{"compound": "gas-phase reaction Ti(C5Me5)(OMe)3 + H2 → TiH(OMe)3 + C5Me5H", "method": "transition-state theory on r²SCAN-D4//PBE0-D3(BJ)", "remark": "not checked against measurements", "log10(k′/s⁻¹), with k′ the pseudo-first-order rate constant at 100 Pa co-reactant and 200 °C": -19.8, "log10(k′/s⁻¹), with k′ the pseudo-first-order rate constant at 100 Pa co-reactant and 300 °C": -15.8, "log10(k′/s⁻¹), with k′ the pseudo-first-order rate constant at 100 Pa co-reactant and 400 °C": -13.0}
{"compound": "gas-phase reaction BiEt3 + H2O → BiEt2(OH) + C2H6", "method": "transition-state theory on CCSD(T)//PBE0-D3(BJ)", "remark": "not checked against measurements; the barrier from the reactants' complex may be much higher", "log10(k′/s⁻¹), with k′ the pseudo-first-order rate constant at 100 Pa co-reactant and 200 °C": -16.0, "log10(k′/s⁻¹), with k′ the pseudo-first-order rate constant at 100 Pa co-reactant and 300 °C": -12.7, "log10(k′/s⁻¹), with k′ the pseudo-first-order rate constant at 100 Pa co-reactant and 400 °C": -10.3}
{"compound": "gas-phase reaction AlEt3 + NH3 → AlEt2(NH2) + C2H6", "method": "transition-state theory on ωB97M(2)//PBE0-D3(BJ)", "remark": "not checked against measurements; the barrier from the reactants' complex may be much higher", "log10(k′/s⁻¹), with k′ the pseudo-first-order rate constant at 100 Pa co-reactant and 200 °C": 0.2, "log10(k′/s⁻¹), with k′ the pseudo-first-order rate constant at 100 Pa co-reactant and 300 °C": 0.7, "log10(k′/s⁻¹), with k′ the pseudo-first-order rate constant at 100 Pa co-reactant and 400 °C": 1.0}
{"compound": "the gas-phase reaction CrO2Cl2 + H2O → CrO2Cl(OH) + HCl", "method": "transition-state theory on ωB97M-V//PBE0-D3(BJ)", "remark": "not checked against measurements; the barrier from the reactants' complex may be much higher", "log10(k′/s⁻¹), with k′ the pseudo-first-order rate constant at 100 Pa co-reactant and 200 °C": -6.3, "log10(k′/s⁻¹), with k′ the pseudo-first-order rate constant at 100 Pa co-reactant and 300 °C": -4.7, "log10(k′/s⁻¹), with k′ the pseudo-first-order rate constant at 100 Pa co-reactant and 400 °C": -3.6}
{"compound": "the gas-phase reaction TeCl2 + NH3 → TeCl(NH2) + HCl", "method": "transition-state theory on r²SCAN-D4//PBE0-D3(BJ)", "remark": "not checked against measurements; the saddle lies below the separated products; the barrier from the reactants' complex may be much higher", "log10(k′/s⁻¹), with k′ the pseudo-first-order rate constant at 100 Pa co-reactant and 200 °C": 1.4, "log10(k′/s⁻¹), with k′ the pseudo-first-order rate constant at 100 Pa co-reactant and 300 °C": 1.5, "log10(k′/s⁻¹), with k′ the pseudo-first-order rate constant at 100 Pa co-reactant and 400 °C": 1.6}
{"compound": "gas-phase reaction ScEt3 + NH3 → ScEt2(NH2) + C2H6", "method": "transition-state theory on ωB97M-V//PBE0-D3(BJ)", "remark": "not checked against measurements; the reactants first form a complex; the barrier from the reactants' complex may be much higher", "log10(k′/s⁻¹), with k′ the pseudo-first-order rate constant at 100 Pa co-reactant and 200 °C": 6.5, "log10(k′/s⁻¹), with k′ the pseudo-first-order rate constant at 100 Pa co-reactant and 300 °C": 5.8, "log10(k′/s⁻¹), with k′ the pseudo-first-order rate constant at 100 Pa co-reactant and 400 °C": 5.3}
{"compound": "gas-phase reaction Ge2H6 + H2O → GeH3(OH) + GeH4", "method": "transition-state theory on CCSD(T)//PBE0-D3(BJ)", "remark": "not checked against measurements; the barrier from the reactants' complex may be much higher", "log10(k′/s⁻¹), with k′ the pseudo-first-order rate constant at 100 Pa co-reactant and 200 °C": -18.8, "log10(k′/s⁻¹), with k′ the pseudo-first-order rate constant at 100 Pa co-reactant and 300 °C": -14.9, "log10(k′/s⁻¹), with k′ the pseudo-first-order rate constant at 100 Pa co-reactant and 400 °C": -12.1}
{"compound": "gas-phase reaction ScBr3 + H2O → ScBr2(OH) + HBr", "method": "transition-state theory on PBE0-D3(BJ)", "remark": "not checked against measurements; the saddle lies below the separated products; the reactants first form a complex; the barrier from the reactants' complex may be much higher", "log10(k′/s⁻¹), with k′ the pseudo-first-order rate constant at 100 Pa co-reactant and 200 °C": 4.2, "log10(k′/s⁻¹), with k′ the pseudo-first-order rate constant at 100 Pa co-reactant and 300 °C": 4.8, "log10(k′/s⁻¹), with k′ the pseudo-first-order rate constant at 100 Pa co-reactant and 400 °C": 5.2}
{"compound": "gas-phase reaction SnMe(NMe2)3 + HF → SnMeF(NMe2)2 + HNMe2", "method": "transition-state theory on r²SCAN-D4//PBE0-D3(BJ)", "remark": "not checked against measurements; the reactants first form a complex; the barrier from the reactants' complex may be much higher; at the collision or kT/h limit", "log10(k′/s⁻¹), with k′ the pseudo-first-order rate constant at 100 Pa co-reactant and 400 °C": 6.9}
{"compound": "gas-phase reaction Fe(hfac)3 + H2O → Fe(OH)(hfac)2 + Hhfac", "system": "hfac: hexafluoroacetylacetonato", "method": "transition-state theory on r²SCAN-D4//PBE0-D3(BJ)", "remark": "not checked against measurements; the saddle lies below the separated products; a ground state's spin is unsure; the barrier from the reactants' complex may be much higher", "log10(k′/s⁻¹), with k′ the pseudo-first-order rate constant at 100 Pa co-reactant and 200 °C": -4.8, "log10(k′/s⁻¹), with k′ the pseudo-first-order rate constant at 100 Pa co-reactant and 300 °C": -3.5, "log10(k′/s⁻¹), with k′ the pseudo-first-order rate constant at 100 Pa co-reactant and 400 °C": -2.6}
{"compound": "the gas-phase reaction AlHMe2 + HF → AlMe2F + H2", "method": "transition-state theory on CCSD(T)//ωB97M-V", "remark": "not checked against measurements; the reactants first form a complex; the barrier from the reactants' complex may be much higher", "log10(k′/s⁻¹), with k′ the pseudo-first-order rate constant at 100 Pa co-reactant and 200 °C": 6.3, "log10(k′/s⁻¹), with k′ the pseudo-first-order rate constant at 100 Pa co-reactant and 300 °C": 5.7, "log10(k′/s⁻¹), with k′ the pseudo-first-order rate constant at 100 Pa co-reactant and 400 °C": 5.3}
{"compound": "gas-phase reaction Al(OiPr)3 + H2O → Al(OH)(OiPr)2 + iPrOH", "method": "transition-state theory on r²SCAN-D4//PBE0-D3(BJ)", "remark": "not checked against measurements; the saddle lies below the separated products; the reactants first form a complex; the barrier from the reactants' complex may be much higher; at the collision or kT/h limit", "log10(k′/s⁻¹), with k′ the pseudo-first-order rate constant at 100 Pa co-reactant and 400 °C": 6.9}
{"compound": "the gas-phase reaction Ba(Me-amd)2 + H2O → Ba(OH)(Me-amd) + HMe-amd", "system": "Me-amd: N,N'-dimethylacetamidinato", "method": "transition-state theory on ωB97M(2)//PBE0-D3(BJ)", "remark": "not checked against measurements; the saddle lies below the separated products; the reactants first form a complex; the barrier from the reactants' complex may be much higher; at the collision or kT/h limit", "log10(k′/s⁻¹), with k′ the pseudo-first-order rate constant at 100 Pa co-reactant and 200 °C": 7.0}
{"compound": "gas-phase reaction SiH2I2 + NH3 → SiHI2(NH2) + H2", "method": "transition-state theory on CCSD(T)//PBE0-D3(BJ)", "remark": "not checked against measurements; the barrier from the reactants' complex may be much higher", "log10(k′/s⁻¹), with k′ the pseudo-first-order rate constant at 100 Pa co-reactant and 200 °C": -14.3, "log10(k′/s⁻¹), with k′ the pseudo-first-order rate constant at 100 Pa co-reactant and 300 °C": -11.2, "log10(k′/s⁻¹), with k′ the pseudo-first-order rate constant at 100 Pa co-reactant and 400 °C": -9.1}
{"compound": "gas-phase reaction IrCl3 + H2 → IrHCl2 + HCl", "method": "transition-state theory on ωB97M-V", "remark": "not checked against measurements; oxidative addition wasn't searched", "log10(k′/s⁻¹), with k′ the pseudo-first-order rate constant at 100 Pa co-reactant and 200 °C": 0.8, "log10(k′/s⁻¹), with k′ the pseudo-first-order rate constant at 100 Pa co-reactant and 300 °C": 1.5, "log10(k′/s⁻¹), with k′ the pseudo-first-order rate constant at 100 Pa co-reactant and 400 °C": 2.0}
{"compound": "the gas-phase reaction HfBr4 + H2O → HfBr3(OH) + HBr", "method": "transition-state theory on CCSD(T)//PBE0-D3(BJ)", "remark": "not checked against measurements; the barrier from the reactants' complex may be much higher", "log10(k′/s⁻¹), with k′ the pseudo-first-order rate constant at 100 Pa co-reactant and 200 °C": 1.1, "log10(k′/s⁻¹), with k′ the pseudo-first-order rate constant at 100 Pa co-reactant and 300 °C": 1.5, "log10(k′/s⁻¹), with k′ the pseudo-first-order rate constant at 100 Pa co-reactant and 400 °C": 1.8}
{"compound": "gas-phase reaction SiMe3(OMe) + NH3 → SiMe2(NH2)(OMe) + CH4", "method": "transition-state theory on ωB97M(2)//PBE0-D3(BJ)", "remark": "not checked against measurements; the barrier from the reactants' complex may be much higher", "log10(k′/s⁻¹), with k′ the pseudo-first-order rate constant at 100 Pa co-reactant and 200 °C": -20.5, "log10(k′/s⁻¹), with k′ the pseudo-first-order rate constant at 100 Pa co-reactant and 300 °C": -16.5, "log10(k′/s⁻¹), with k′ the pseudo-first-order rate constant at 100 Pa co-reactant and 400 °C": -13.7}
{"compound": "gas-phase reaction Ge(OtBu)4 + H2O → Ge(OH)(OtBu)3 + tBuOH", "method": "transition-state theory on PBE0-D3(BJ)", "remark": "not checked against measurements; the barrier from the reactants' complex may be much higher", "log10(k′/s⁻¹), with k′ the pseudo-first-order rate constant at 100 Pa co-reactant and 200 °C": -6.8, "log10(k′/s⁻¹), with k′ the pseudo-first-order rate constant at 100 Pa co-reactant and 300 °C": -5.2, "log10(k′/s⁻¹), with k′ the pseudo-first-order rate constant at 100 Pa co-reactant and 400 °C": -4.1}
{"compound": "gas-phase reaction NbEt5 + H2O → NbEt4(OH) + C2H6", "method": "transition-state theory on CCSD(T)//PBE0-D3(BJ)", "remark": "not checked against measurements; the barrier from the reactants' complex may be much higher", "log10(k′/s⁻¹), with k′ the pseudo-first-order rate constant at 100 Pa co-reactant and 200 °C": -0.9, "log10(k′/s⁻¹), with k′ the pseudo-first-order rate constant at 100 Pa co-reactant and 300 °C": -0.4, "log10(k′/s⁻¹), with k′ the pseudo-first-order rate constant at 100 Pa co-reactant and 400 °C": 0.0}
{"compound": "gas-phase reaction WBr6 + H2O → WBr5(OH) + HBr", "method": "transition-state theory on r²SCAN-D4//PBE0-D3(BJ)", "remark": "not checked against measurements; the barrier from the reactants' complex may be much higher", "log10(k′/s⁻¹), with k′ the pseudo-first-order rate constant at 100 Pa co-reactant and 200 °C": -4.6, "log10(k′/s⁻¹), with k′ the pseudo-first-order rate constant at 100 Pa co-reactant and 300 °C": -3.2, "log10(k′/s⁻¹), with k′ the pseudo-first-order rate constant at 100 Pa co-reactant and 400 °C": -2.3}
{"compound": "gas-phase reaction GaEt3 + H2S → GaEt2(SH) + C2H6", "method": "transition-state theory on CCSD(T)//PBE0-D3(BJ)", "remark": "not checked against measurements; the barrier from the reactants' complex may be much higher", "log10(k′/s⁻¹), with k′ the pseudo-first-order rate constant at 100 Pa co-reactant and 200 °C": -2.6, "log10(k′/s⁻¹), with k′ the pseudo-first-order rate constant at 100 Pa co-reactant and 300 °C": -1.7, "log10(k′/s⁻¹), with k′ the pseudo-first-order rate constant at 100 Pa co-reactant and 400 °C": -1.0}
{"compound": "gas-phase reaction V(OtBu)4 + H2O → V(OH)(OtBu)3 + tBuOH", "method": "transition-state theory on PBE0-D3(BJ)", "remark": "not checked against measurements; the barrier from the reactants' complex may be much higher", "log10(k′/s⁻¹), with k′ the pseudo-first-order rate constant at 100 Pa co-reactant and 200 °C": -3.3, "log10(k′/s⁻¹), with k′ the pseudo-first-order rate constant at 100 Pa co-reactant and 300 °C": -2.3, "log10(k′/s⁻¹), with k′ the pseudo-first-order rate constant at 100 Pa co-reactant and 400 °C": -1.7}
{"compound": "the gas-phase reaction WOF4 + SiH4 → W(O)HF3 + SiH3F", "method": "transition-state theory on ωB97M-V//PBE0-D3(BJ)", "remark": "not checked against measurements", "log10(k′/s⁻¹), with k′ the pseudo-first-order rate constant at 100 Pa co-reactant and 200 °C": -8.1, "log10(k′/s⁻¹), with k′ the pseudo-first-order rate constant at 100 Pa co-reactant and 300 °C": -6.1, "log10(k′/s⁻¹), with k′ the pseudo-first-order rate constant at 100 Pa co-reactant and 400 °C": -4.7}
{"compound": "gas-phase reaction CoI2 + H2 → CoHI + HI", "method": "transition-state theory on PBE0-D3(BJ)", "remark": "not checked against measurements; the saddle lies below the separated products; spin-orbit coupling is treated only roughly; oxidative addition wasn't searched", "log10(k′/s⁻¹), with k′ the pseudo-first-order rate constant at 100 Pa co-reactant and 200 °C": -9.2, "log10(k′/s⁻¹), with k′ the pseudo-first-order rate constant at 100 Pa co-reactant and 300 °C": -6.2, "log10(k′/s⁻¹), with k′ the pseudo-first-order rate constant at 100 Pa co-reactant and 400 °C": -4.3}